According to r²SCAN, LaCuS2 [Pmma] (remark: without LO-TO splitting) has a highest zone-center phonon frequency of 394 cm-1.

According to MACE-MPA-0 (machine-learned potential), Ta3Ru4Cu [Pmmm] (remark: without LO-TO splitting) has a highest zone-center phonon frequency of 226 cm-1.

At the SevenNet-l3i5 (machine-learned potential) level, MgScIrRh [F-43m] shows a shear modulus (Hill average) of 39.86 GPa, a Young's modulus (Hill average) of 109.1 GPa, an elastic constant C11 of 169.4 GPa, an elastic constant C12 of 123.0 GPa, an elastic constant C44 of 57.30 GPa and a Poisson's ratio (Hill average) of 0.369.

According to GGA-PBEsol, HfTi2AlB [P4/mmm] has an elastic constant C33 of 338.9 GPa, an elastic constant C44 of 75.93 GPa, a Poisson's ratio (Hill average) of 0.203, a longitudinal speed of sound in a polycrystal of 6.501 km/s, a transverse speed of sound in a polycrystal of 3.968 km/s and an elastic Debye temperature of 515.2 K.

According to GGA-PBEsol, anti-Ruddlesden–Popper Ca4As2O [I4/mmm] has a volume of 22.2 Å³/atom.

According to GGA-PBEsol, Ti2CuAl5 [P4/mmm] has an elastic constant C33 of 192.6 GPa, an elastic constant C44 of 72.68 GPa, a Poisson's ratio (Hill average) of 0.244, a longitudinal speed of sound in a polycrystal of 7.173 km/s, a transverse speed of sound in a polycrystal of 4.171 km/s and an elastic Debye temperature of 555.3 K.

At the HSE level, PdLiIn2 [Fm-3m] shows a density of states within about 0.2 eV of the Fermi level of 0.211 states/eV per atom and a mean Fermi velocity of 12.87 10⁵ m/s.

According to GGA-PBEsol, Cd3ZnTe3S [Pmm2] (uniaxial strain ∥ [001]: -2%) (remark: without LO-TO splitting) has a highest zone-center phonon frequency of 260 cm-1.